Relaxed structures from a DFT study of one triplet O2 molecule in amorphous Nb2O5

They can include metastable forms, forms that only their symmetry keeps from distorting, and reference structures, such as a clean host or a free molecule. Many lattices were held, and may come from another functional. Learned potentials proposed many of the starting structures, and made any amorphous part.

A cell of the film with one added O2 (30 Nb and 77 O atoms, net moment 2 μB), relaxed in r2SCAN+rVV10:
107
Lattice="11.7653 0.346 0.4624 0.3379 11.7713 0.1932 0.4582 0.1955 11.7374" pbc="T T T"
O 2.012 7.364 0.277
O 4.232 9.082 0.549
O 4.382 6.009 0.851
O 6.882 7.866 0.907
Nb 3.688 10.783 1.044
O 4.105 2.191 1.074
O 2.538 4.147 1.163
O 8.631 5.156 1.23
Nb 3.357 7.636 1.541
O 8.684 1.024 1.739
Nb 4.353 4.151 1.718
O 11.376 0.515 1.873
O 2.203 0.373 2.001
O 11.406 7.362 1.96
Nb 2.177 2.26 2.102
O 8.903 7.629 2.114
O 2.484 9.498 2.286
O 4.913 11.08 2.393
Nb 0.902 10.583 2.547
O 7.219 3.446 2.827
O 5.041 7.72 2.794
Nb 7.099 8.209 2.81
O 7.192 10.037 2.775
O 0.602 2.556 3.012
O 2.3 7.031 2.99
Nb 8.4 4.93 3.119
O 3.429 2.949 3.224
O 11.206 9.716 3.157
Nb 8.327 1.884 3.252
O 4.791 5.069 3.313
O 9.698 3.25 3.357
O 6.456 1.123 3.54
O 7.122 6.221 3.529
Nb 10.406 7.992 3.468
O 10.075 5.745 3.775
Nb 6.151 11.24 3.945
O 1.024 5.033 4.232
O 1.015 11.134 4.265
Nb 11.268 4.213 4.42
O 8.705 8.389 4.409
Nb 5.119 6.521 4.513
O 8.839 0.679 4.611
Nb 1.545 6.758 4.765
O 6.199 8.264 4.791
O 11.448 7.642 4.953
O 4.632 11.503 5.109
O 8.202 4.363 5.187
O 3.475 6.815 5.245
O 1.544 8.717 5.443
O 7.297 10.612 5.356
O 10.933 3.698 6.006
O 5.88 5.705 6.015
Nb 0.868 10.268 6.126
Nb 7.631 8.53 6.206
O 10.834 10.829 6.488
Nb 8.89 11.573 6.487
O 2.163 11.712 6.597
Nb 7.56 4.97 6.728
O 1.302 6.168 6.671
O 8.217 6.79 6.768
Nb 3.976 11.852 6.811
O 6.354 3.254 7.048
O 8.709 9.706 7.137
O 7.065 0.566 7.212
O 9.374 1.323 7.164
O 4.023 1.738 7.367
O 6.195 8.547 7.471
O 3.636 4.586 7.607
O 4.509 10.489 7.875
O 3.599 7.351 7.951
O 1.095 9.759 8.021
O 8.514 3.947 8.054
Nb 7.943 2.108 8.152
Nb 4.793 3.305 8.195
Nb 2.216 5.934 8.226
Nb 4.7 8.592 8.668
O 1.538 4.274 9.115
O 5.85 4.94 9.057
O 10.209 10.526 9.258
O 6.221 2.226 9.373
O 10.031 9.325 9.405
O 1.289 6.951 9.465
O 8.653 1.417 9.713
O 3.346 9.42 9.836
Nb 1.609 10.045 9.807
O 1.359 11.929 9.803
O 3.931 2.954 10.012
O 5.458 7.661 10.09
O 3.573 5.524 10.337
Nb 5.747 5.811 10.647
Nb 2.36 4.197 10.77
O 7.62 6.177 10.773
Nb 5.434 1.946 11.145
O 10.45 7.38 11.317
O 4.818 12.068 11.335
Nb 0.719 0.855 11.405
O 10.754 1.601 11.399
O 12.247 9.431 11.358
Nb 8.921 0.808 11.528
O 0.924 5.247 11.49
O 1.781 2.409 11.749
O 9.31 10.867 11.732
O 7.035 1.35 11.828
O 5.896 4.113 11.765
Nb 12.392 7.477 11.874
O 2.181 10.973 11.933
Nb 8.811 6.965 12.041
